Calculated properties

compound & functional & remark & result \\
\hline
LaInO3/SrZr0.75Ti0.25O3 heterostructure, (001) orientation, at the in-plane lattice constant of LaInO3 & a dielectric-dependent hybrid with spin–orbit coupling & - & band offset VBM(LaInO3) − VBM(SrZr0.75Ti0.25O3) 0.395 eV; calculated energy gap of LaInO3 4.780 eV; calculated energy gap of SrZr0.75Ti0.25O3 4.617 eV \\
Ge0.90625Sn0.09375/In0.4375Ga0.5625P heterostructure, (110) orientation, at the in-plane lattice constant of Ge & HSE06 with spin–orbit coupling & - & band offset VBM(Ge0.90625Sn0.09375) − VBM(In0.4375Ga0.5625P) 1.202 eV; calculated energy gap of Ge0.90625Sn0.09375 0.364 eV; calculated energy gap of In0.4375Ga0.5625P 1.942 eV \\
KTa0.5Sb0.5O3/KTaO3 heterostructure, (001) orientation, at the in-plane lattice constant of AgNbO3 & a dielectric-dependent hybrid with spin–orbit coupling & - & band offset VBM(KTa0.5Sb0.5O3) − VBM(KTaO3) -0.357 eV; calculated energy gap of KTa0.5Sb0.5O3 5.353 eV; calculated energy gap of KTaO3 3.830 eV \\
PbSnO3/CaZrO3 on SrSn0.5Ti0.5O3(001) & a dielectric-dependent hybrid with spin–orbit coupling & - & band offset VBM(PbSnO3) − VBM(CaZrO3) 0.824 eV; calculated energy gap of PbSnO3 3.190 eV; calculated energy gap of CaZrO3 6.181 eV \\
Sr0.5Pb0.5ZrO3/BaHf0.75Sn0.25O3 heterostructure, (001) orientation, at the in-plane lattice constant of LaScO3 & a dielectric-dependent hybrid with spin–orbit coupling & - & band offset VBM(Sr0.5Pb0.5ZrO3) − VBM(BaHf0.75Sn0.25O3) 1.402 eV; calculated energy gap of Sr0.5Pb0.5ZrO3 4.166 eV; calculated energy gap of BaHf0.75Sn0.25O3 6.331 eV \\
Zn0.625Cd0.375S/Ge heterostructure, (110) orientation, at the in-plane lattice constant of Ge & HSE06 with spin–orbit coupling & - & band offset VBM(Zn0.625Cd0.375S) − VBM(Ge) -2.015 eV; calculated energy gap of Zn0.625Cd0.375S 2.563 eV; calculated energy gap of Ge 0.716 eV \\
AlN/In0.0625Al0.0625Ga0.875N heterostructure, (0001) orientation, at the in-plane lattice constant of Al0.0625Ga0.9375N & HSE06 with spin–orbit coupling & this method failed a lab check: barrier for holes & band offset VBM(AlN) − VBM(In0.0625Al0.0625Ga0.875N) -0.578 eV \\
YScO3/KTaO3 on KTaO3(001) & a dielectric-dependent hybrid with spin–orbit coupling & - & band offset VBM(YScO3) − VBM(KTaO3) 0.044 eV; calculated energy gap of YScO3 6.529 eV; calculated energy gap of KTaO3 3.775 eV \\
PbTiO3/K0.5Ag0.5Ta0.5Sb0.5O3 heterostructure, (001) orientation, at the in-plane lattice constant of GdScO3 & a dielectric-dependent hybrid with spin–orbit coupling & - & band offset VBM(PbTiO3) − VBM(K0.5Ag0.5Ta0.5Sb0.5O3) 1.195 eV; calculated energy gap of PbTiO3 2.424 eV; calculated energy gap of K0.5Ag0.5Ta0.5Sb0.5O3 4.778 eV \\
LaScO3/KTaO3 heterostructure, (001) orientation, at the in-plane lattice constant of NdScO3 & a dielectric-dependent hybrid with spin–orbit coupling & - & band offset VBM(LaScO3) − VBM(KTaO3) 0.035 eV; calculated energy gap of LaScO3 6.184 eV; calculated energy gap of KTaO3 3.717 eV \\
SrZrO3/BaTiO3 heterostructure, (001) orientation, at the in-plane lattice constant of BaTiO3 & a dielectric-dependent hybrid with spin–orbit coupling & - & band offset VBM(SrZrO3) − VBM(BaTiO3) -0.838 eV; calculated energy gap of SrZrO3 5.901 eV; calculated energy gap of BaTiO3 3.187 eV \\
Hg0.1875Zn0.8125S0.375Te0.625/InP heterostructure, (110) orientation, at the in-plane lattice constant of InP & HSE06 with spin–orbit coupling & - & band offset VBM(Hg0.1875Zn0.8125S0.375Te0.625) − VBM(InP) 0.183 eV; calculated energy gap of Hg0.1875Zn0.8125S0.375Te0.625 1.427 eV; calculated energy gap of InP 1.384 eV \\